Crystal	Space group	Case	Functional	Remark	Result
initially bare Pt(111), after adsorbing 3.7 H per nm²	-	removal of one surface atom as PtH(g), 0.80 nm² cell	r²SCAN+rVV10	not checked against measurements; an upper bound; r2SCAN+rVV10's magnetism here may be an artefact	E_removal (easiest site found, any ligands from the surface) 6.60 eV
alpha-SnO	P4/nmm	Sb_Sn, at the chemical-potential limit giving the lowest formation energy, Δμ(Sb) = -0.02 eV, Δμ(Sn) = 0 eV (elemental references)	r²SCAN+rVV10 with HSE06 band edges	an unsure finite-size correction; not checked against measurements	formation energy in the +1 charge state with the Fermi level at the valence band maximum 0.80 eV; ΔHf (EF = E_VBM + Eg/2) 0.94 eV
clean C54-TiSi₂(001) with adsorbed SiF₄	-	adsorbed as the whole molecule, 0.64 per square nanometre	r²SCAN+rVV10	the thin slab distorts; the surface is metastable, as it has a lower form; a bond of the surface opens	shortest bond length between adsorbate Si and surface Si 2.37 Å; length of the shortest adsorbate-to-surface F-Ti bond 2.02 Å; largest change in Si-F bond length on adsorption 0.261 Å
the aqueous equilibrium [Co(H2O)6]²⁺ + S2O3²⁻ ⇌ [Co(S2O3)(H2O)5] + H2O	-	ligand, in any protonation state: thiosulfate	ωB97M-V/C-PCM//B3LYP-D4 with no outer waters	the same calculation in ωB97M-V/SMD missed its lab check	log10 K_assoc at T = 25 °C 13.7
gas-phase reaction AlH2(iPr-amd) → AlH2(CH3) + CH3CH(CH3)NC(CH3)NCHCH3	-	iPr-amd: N,N'-diisopropylacetamidinate	r²SCAN+rVV10//PBE0-D3(BJ)	the same calculation in ωB97M-V missed its lab check on main-group barriers; the saddle lies below the separated products; a bond opens before this saddle, over an unknown barrier	ΔH‡_298 (single step) 205.6 kJ mol⁻¹
amorphous oxide with a metal composition of In:Ga:Zn = 4:1:1	-	In atom (with a share of the trapped electrons; neighbours O at 2.09, 2.18, 2.23 and 2.49 Å; nearest metal Zn at 3.06 Å; 1.69 Å from the defect) at an O vacancy (charge 0; the missing O was bonded to 3 In and 1 Zn; nearest metals In at 1.7 Å, In at 2.1 Å, Zn at 2.3 Å, In at 2.4 Å and Zn at 3.3 Å)	HSE06 on r²SCAN geometries	such values missed their lab check, which had only other elements; a learned potential made the glass; it may ionize in a larger cell	¹¹⁵In quadrupole coupling C_Q (eQV_zz/h) 172 MHz; asymmetry parameter of the nuclear quadrupole interaction 0.58
a Si vacancy near the interface of SiO2 on Si(110)	-	6.7 Å into the Si from interface 1, at a site bonded to 4 Si	HISS	one site in one model; the same calculation in HSE06 missed its lab check	trap energy ET − EV for the +1/0 transition, referenced to the Si valence band 0.52 eV; trap energy ET − EV for the 0/-1 transition, referenced to the Si valence band 0.80 eV
Al-terminated C2/m CuAl(001) roughened by 0.5 monolayer of its own atoms on random lattice sites	-	mean of 2 samples, cut with its top layer 0.22 Å above the next (Al) layer, termination variant 1, 146 Å² surface cell, cell with β = 125°	LAK + Boltzmann transport	the same calculation in r2SCAN missed its lab check on pure metals; the bare face reconstructs in this cell	diffuse scattering fraction 1 - p (0 for specular scattering) 0.871; Δρ·d per surface, thick-film limit, averaged over current directions 20.48 μΩ cm nm; Δρ·d per surface, thick-film limit, I ∥ [010] 16.41 μΩ cm nm; Δρ·d per surface, thick-film limit, I ∥ [100] 24.54 μΩ cm nm
gaseous MnOCl	-	name: chlorooxomanganese	PBE0-D3(BJ)//ωB97X-D3(BJ)	not checked against measurements	ionization energy without geometry relaxation 10.33 eV; electron affinity (vertical) 2.41 eV; electron affinity (adiabatic) 2.57 eV; vertical electron detachment energy of the anion 2.74 eV
aqueous cleavage of the Si-O bond of Si(OSi(OH)3)(OH)2-OSi(OH)3 (a cluster model of SiO2) by H3PO4	-	associative alternative to the lowest reaction path identified, at 1 M etchant with 3 more explicit waters	ωB97M-V/SMD//B3LYP-D4	this method missed its lab check	Gibbs free energy barrier at 25 °C (largest rise from the reactants or any preceding minimum) 63.4 kJ mol⁻¹
O_i in a-In-Zn-O (In:Zn = 1:2)	-	at a site where it rests at charge 0 as a peroxide ion, with O bonded to In at 2.23 Å, In at 2.32 Å, and O bonded to In at 2.19 Å, In at 2.29 Å, In at 2.41 Å, Fermi level at the conduction band minimum, against ½O2	DD-PBE0	a learned potential made the glass; not checked against measurements, and a related check on crystals missed; a single hole may be bound too weakly; one site in one model	defect formation energy E^f[X^q] for q = -1 0.17 eV
layered hexagonal (held flat) Al0.83Sc0.17N with Y on 12.5% of the cation sites	-	stress-free, one quasi-random Al34Sc8Y6N48 cell	r²SCAN+rVV10	not checked against measurements	unit-cell dimension a 3.448 Å; c 4.353 Å
non-defect Si-O bond near the interface of a-InGaZnO₄ covered by a-SiO₂	-	0.1 Å into the amorphous InGaZnO4 from interface 2, total charge 0, reaction: Si-O + HF → Si-F + H-O	r²SCAN	one path at one site in one model; may include a change elsewhere in the stack; not checked against measurements	Ea,fwd 1.45 eV; reverse activation energy 1.20 eV; energy change of the reaction (products minus reactants) 0.25 eV
Al2Y	Fd-3m	randomly placed Y vacancies, 5.9 per 100 lattice sites, or 18% of the Y sites, atoms at rest, averaged over directions	r²SCAN + Kubo-Greenwood on PBEsol geometries	not checked against measurements	residual (zero-temperature) resistivity 104 μΩ·cm; residual resistivity per unit defect concentration 18 μΩ cm per % of sites
amorphous oxide with a metal composition of In:Ga:Zn = 3:1:2	-	metal atom (of those within 4 Å) whose 1s level changes most at an O vacancy (charge +2)	LAK on r²SCAN geometries	such values missed their lab check, which had only other elements; a learned potential made the glass; some sites include a lasting rearrangement of the glass	12-site mean of the magnitude of C_Q = eQV_zz/h for In-115 where the atom in question is In 288 MHz; ¹¹⁵In C_Q magnitude (min. of 12 In sites) 163 MHz; ¹¹⁵In C_Q magnitude (max. of 12 In sites) 402 MHz; site-to-site variation in the absolute ¹¹⁵In quadrupole coupling constant C_Q (1σ, 12 indium sites) 79 MHz; mean absolute nuclear quadrupole coupling constant C_Q of indium-115 across the 4 sites with 4 bonded oxygen neighbours 266 MHz; mean absolute nuclear quadrupole coupling constant C_Q of indium-115 across the 8 sites with 5 bonded oxygen neighbours 298 MHz
an isolated pair of neutral H and Ar atoms	-	lowest electronic state found, classical scattering by the repulsive part of the potential, by centre-of-mass energy	scalar-relativistic CCSD(T)	not checked against measurements	diffusion cross section at 100 eV 0.793 Å²; diffusion cross section at 300 eV 0.326 Å²; diffusion cross section at 1000 eV 0.0903 Å²; diffusion cross section at 3000 eV 0.0234 Å²
reaction Ir(Me-amd)(CO)* → Ir(CO)* + Me-amd* on Si-terminated IrSi(011) (axes b < a < c)	-	Me-amd: N,N'-dimethylacetamidinate	RPBE//rev-vdW-DF2	this method puts whole depositions too far uphill	energy of reaction with all species adsorbed separately -0.30 eV
(0001) surface of β-Si₃N₄ with NH₂ and NH coverages of 6.0 and 6.0 nm⁻²	-	F atom (bonded to Cl; accepting an H bond from N; one of 3 alike) of intact adsorbed ClF3, surface coverage 0.67 nm⁻²	r²SCAN on r²SCAN+rVV10 geometries	at best metastable, as a reacted form is lower	ground-state Bader charge of F -0.55 e; spread of initial-state F 1s binding-energy shifts over like sites (maximum minus minimum) 0.36 eV
free-standing (100) slab of antipolar orthorhombic (Pbca) HfO₂ with 6 cation layers	-	planes indexed in a 10.0 × 5.2 × 5.0 Å lattice, strained by -1.5% along both in-plane axes, bare surfaces	r²SCAN+rVV10	not checked against measurements; the k-mesh can miss a band edge	ionisation energy I measured to the upper of the slab's two vacuum levels 7.57 eV; IP (surface with the lower vacuum level) 7.23 eV; E_vac − E_CBM at the surface with the higher vacuum level 3.47 eV; electron affinity (EA) on the lower-vacuum-level side 3.13 eV; theoretical band gap (counting any surface states) 4.10 eV
gas-phase dissociative ionization e⁻ + Al(EtCp) → Al + EtCp⁺ + 2 e⁻	-	-	CCSD(T)//ωB97X-D3(BJ)	not checked against measurements; a ground state's spin is unsure	thermochemical threshold Eth(0 K) 11.96 eV
orthorhombic Al₂Ti	Cmmm	0.2 at.% off stoichiometry on the Al-rich side, lattice constants a < b	PBEsol + dilute-defect thermodynamics	the same calculation in r2SCAN missed its lab check on diffusion in compounds; a lower path may exist	c-axis effective activation energy for diffusion mediated by Ti vacancies at 300 °C, E_f + Em 3.81 eV; effective Ea of diffusion by the divacancy mechanism at 300 °C, c direction, sum of formation and migration energies 4.35 eV
CF2 adsorbed on TiN(111), with a full layer of O in the places of the next N, and H on one O in three	-	coverage 1.08 per nm², reacted: CHF2 (with H from the surface, on O)	vdW-DF2	not checked against measurements; an idealized termination; other products may be lower	energy of reactive adsorption from the gas phase, negative for exothermic adsorption -2.33 eV
a-In₂O₃:O_i	-	avg. over sites	r²SCAN	a learned potential made the glass; not checked against measurements, and a related check on crystals missed; the RPA puts such levels lower in energy	(0/2-) defect level below the bottom of the conduction band 0.38 eV
w-ZnO:Be with Be at 41.7% of cation sites	-	unstressed, one Zn₂₈Be₂₀O₄₈ SQS, +P to −P along the lowest unconstrained path located, 48 f.u. switched	HSE06 on r²SCAN+rVV10 geometries	not checked against measurements	switching barrier Eb 33.2 meV per formula unit